First-principles data

Formula & Space group & Case & Theory & Surface energy [J/m²] \\
\hline
Yb2O3 & Ia-3 & (110) surface & r²SCAN & 1.38 \\
(010)-oriented beta-tetraphosphorus pentasulfide surface & - & - & r2SCAN+rVV10 & 0.13 \\
(010)-oriented Cd4TeSe3 surface & #25 & - & r²SCAN & 0.32 \\
Sr2Mg7 & R-3m & (01-18) surface & r²SCAN & 0.70 \\
Y2Ge2O7 (yttrium digermanate) & #11 & (12-1) slab & r²SCAN & 1.03 \\
(103)-oriented SnGe2Si surface & #122 & - & PBEsol & 1.01 \\
(100)-oriented ZrNi3Si2 surface & #12 & without spin polarization & r²SCAN & 2.14 \\
(101)-oriented La2Pd4Ga3 surface & #64 & - & r²SCAN & 1.05 \\
(10-14)-oriented Co3Os4 surface & #166 & - & r²SCAN & 2.47 \\
(001)-oriented Cr3AlB4 surface & #47 & - & r²SCAN & 2.30 \\
(010)-oriented NaHgGe surface & #14 & - & r²SCAN & 0.47 \\
(11-1)-oriented La5Te7 surface & #2 & - & r2SCAN+rVV10 & 0.53 \\
Y24Al7TcO48 & P1 & (11-1) surface & r²SCAN & 1.12 \\
(001)-oriented MnB2O4 surface & #60 & - & r2SCAN+U & 0.52 \\
α-Ta5Si3 & I4/mcm & (321) surface & r²SCAN & 2.66 \\
(100)-oriented Mg3NF3 surface & #221 & - & r²SCAN & 0.90 \\
(010)-oriented Sc5AsS4 surface & #71 & - & r²SCAN & 0.65 \\
ZnMn4S8 & R-3m & (01-15) surface & r²SCAN & 0.38 \\
(001)-oriented perovskite YVO3 surface & #62 & - & r²SCAN & 1.64 \\
(10-11)-oriented Y2Al3Si surface & #166 & - & r²SCAN & 1.34 \\
(101)-oriented Au3Ga(NO2)4(NO3)16 surface & #2 & - & r2SCAN+rVV10 & 0.23 \\
Cr2Rh3 & Cmcm & (001) surface & r2SCAN+rVV10 & 2.42 \\
MnCo3 & Fm-3m & (110) surface & r²SCAN & 2.28 \\
(11-3)-oriented Ag2SnTe3 surface & #9 & - & r2SCAN+rVV10 & 0.46 \\